With LDA, we obtain for Hg4SeS3 [Pmm2] a volume of 25.6 Å3/atom.